Formula; Space group; Functional; Remark; Result
bismuth vanadate (BiVO4); #15; HSE06; -; theoretical VBM–CBM gap 4.52 eV
La2ZnGa; #225; r2SCAN; -; "real permittivity ε′ at 633 nm -3.4; ε2 at 633 nm 24"
Hf2V3Mo; #166; r2SCAN; -; "principal component of the electric field gradient at the hafnium site 8.81 ×10²¹ V/m²; asymmetry parameter of the electric field gradient at Hf 0.05; Hf NQCC (absolute value) 718 MHz; highest-frequency Hf NQR line 154 MHz; principal component of the electric field gradient at the vanadium site 2.29 ×10²¹ V/m²; asymmetry parameter of the electric field gradient at V 0.16"
BaErF5; #15; r2SCAN; 4f levels left out; "energy above hull (E_hull) 6 meV/atom; density 6.47 g/cm3"
CsAgPuCl6; #163; r2SCAN+rVV10; -; "minimum plutonium–chlorine bond distance d_min 2.61 Å; minimum silver–chlorine bond distance d_min 2.73 Å; minimum cesium–chlorine bond distance d_min 3.42 Å"
NaAgPuSe3; #63; r2SCAN+rVV10; -; "principal component of the electric field gradient at the sodium site 0.22 ×10²¹ V/m²; asymmetry parameter of the electric field gradient at Na 0.90; Na NQCC (absolute value) 0.563 MHz; highest-frequency Na NQR line 0.317 MHz; principal component of the electric field gradient at the silver site -3.39 ×10²¹ V/m²; asymmetry parameter of the electric field gradient at Ag 0.46"
Sr3Pd2Sn4; #12; r2SCAN; -; "shear modulus μ 29.3 GPa; Young's modulus 73.9 GPa; Poisson's ratio ν 0.26; density 6.47 g/cm3; modulus of hydrostatic compression 48.1 GPa; elastic anisotropy (universal index) 0.38"
CuBSe2; #12; r2SCAN; -; "volume-specific absorption cross-section σ_abs/V of a small sphere in H₂O (400–700 nm) 21 μm²/μm³; volume-specific absorption cross-section σ_abs/V of a small sphere in H₂O (700–1350 nm) 10 μm²/μm³"
Nb3TeI7; #186; r2SCAN+rVV10; -; incompressibility 28 GPa
Na2ZnSnO4; P2/m; r2SCAN; -; "effective hole mass parallel to b 0.80 mₑ; hole effective mass mh* at 9° from [100] 20 mₑ"
Cu2CdGeTe2S2; #5; r2SCAN shifted to the HSE06 gap; -; "theoretical E_onset − Eg 0.08 eV; optical absorption edge at 10 μm⁻¹ (direct transitions only) 1.91 eV; α_dir(589 nm) 19 per μm; η_max of an ideal 0.5 μm thick solar cell (direct transitions only) 29.8 %"
Y8GaAl2; C2/m; r2SCAN; -; "principal component of the electric field gradient at the aluminum site 1.17 ×10²¹ V/m²; asymmetry parameter of the electric field gradient at Al 0.58; Al NQCC (absolute value) 4.16 MHz; highest-frequency Al NQR line 1.18 MHz"
cesium superoxide (CsO2); #12; r2SCAN; -; "hole eff. mass (3° from bc-plane normal) 3.1 mₑ; effective mass of holes at 3° to the c-axis 7.3 mₑ; effective hole mass parallel to b 8.4 mₑ"
C4H14MoN2S4; #2; r2SCAN+rVV10; -; "mean Bader charge on nitrogen atoms -1.13 e; mean Bader charge on hydrogen atoms 0.22 e; mean Bader charge on molybdenum atoms 1.64 e; mean Bader charge on carbon atoms 0.16 e; mean Bader charge on sulfur atoms -0.79 e"
Ba2Sr3Al5Sn; #187; r2SCAN; -; mean atomic volume 30.4 Å³/atom
Lu4Os7Ge6; #229; r2SCAN; -; "principal component of the electric field gradient at the lutetium site 34.1 ×10²¹ V/m²; asymmetry parameter of the electric field gradient at Lu 0.00; Lu NQCC (absolute value) 2874 MHz; highest-frequency Lu NQR line 616 MHz; principal component of the electric field gradient at the germanium site -1.25 ×10²¹ V/m²; asymmetry parameter of the electric field gradient at Ge 0.00"